Calculated properties

## triclinic C$_{22}$H$_{16}$Cl$_2$N$_6$O$_4$ [P$\bar{1}$]
r2SCAN+rVV10 results
volume: 10.5 Å³ per atom

## Mg2Ag2Zn [C2/m]
r2SCAN results
volume: 17.6 Å³ per atom

## tetragonal Ir-Zn compound Ir$_8$Zn [I4/mmm]
r2SCAN results
volume: 14.2 Å³ per atom

## Sr2MgAu4Zn3 [P-4m2]
r2SCAN results
volume: 21.8 Å³ per atom

## CaBiCoO5 [P21/c]
r2SCAN+U results
volume: 15.2 Å³ per atom

## orthorhombic Sc-Zn-Ga compound Sc$_6$Zn$_2$Ga [Immm]
r2SCAN results
volume: 21.1 Å³ per atom

## monoclinic strontium titanium vanadium oxide Sr$_3$TiV$_2$O$_9$ [C2]
r2SCAN+U results
volume: 11.7 Å³ per atom

## trigonal nickel silicide Ni$_{25}$Si$_9$ [P$\bar{3}$]
r2SCAN results
volume: 10.6 Å³ per atom

## monoclinic Mg-Zn-Ga compound Mg$_2$Zn$_3$Ga$_8$ [C2/m]
r2SCAN results
volume: 18.4 Å³ per atom

## orthorhombic Ag-Au-Zn compound Ag$_4$Au$_3$Zn [Immm]
r2SCAN results
volume: 17.1 Å³ per atom

## monoclinic chromium manganese arsenide CrMn$_2$As$_4$ [C2/m]
r2SCAN results
volume: 18.1 Å³ per atom

## monoclinic sodium strontium neptunium sulfide Na$_3$Sr$_2$NpS$_6$ [C2/m]
r2SCAN+rVV10 results
volume: 24.2 Å³ per atom

## orthorhombic calcium copper gold germanide Ca$_3$CuAu$_6$Ge$_4$ [Imm2]
r2SCAN results
volume: 19.5 Å³ per atom

## orthorhombic CuP$_4$Se$_4$I [Cmce]
r2SCAN+rVV10 results
volume: 27.3 Å³ per atom

## orthorhombic calcium iridium platinum germanide Ca$_2$IrPtGe$_4$ [Amm2]
r2SCAN results
volume: 19.3 Å³ per atom

## monoclinic Zr-Au-Ga compound ZrAu$_6$Ga [C2/m]
r2SCAN results
volume: 17.7 Å³ per atom

## CaFe2Al9 [P6/mmm]
r2SCAN results
volume: 17.1 Å³ per atom

## orthorhombic barium iron nitride BaFeN$_3$ [Pmc2$_1$]
r2SCAN results
volume: 17.5 Å³ per atom

## Nb2VB6 [P6/mmm]
r2SCAN results
volume: 8.7 Å³ per atom

## monoclinic Bi$_2$SbSe$_4$ [C2/m]
r2SCAN+rVV10 results
volume: 30.1 Å³ per atom

## tetragonal palladium gold antimonide Pd$_9$Au$_2$Sb [P4/mmm]
r2SCAN results
volume: 15.7 Å³ per atom

## Ca2ZnAl [P4/mmm]
r2SCAN results
volume: 25.2 Å³ per atom

## orthorhombic La$_7$PN$_5$ [Cmcm]
r2SCAN results
volume: 20.7 Å³ per atom

## tetragonal Mo-Ru-Ga compound MoRu$_3$Ga$_2$ [P4/mmm]
r2SCAN results
volume: 13.9 Å³ per atom